Computed values

Compound; Space group; Functional; D(E) averaged from about 0.4 eV below to about 0.4 eV above EF [states/eV per atom]
Mg₇InSn₂; I4/mmm; PBEsol; 0.269